First-principles data

formula  space group  case  functional  result
orthorhombic B2Co2RuSc  #65  (131) surface plane  r²SCAN  work function 4.3 eV
orthorhombic Lu2O6S7Th2Zn6  #38  (102) surface plane  r²SCAN  surface energy γ 0.8 J/m²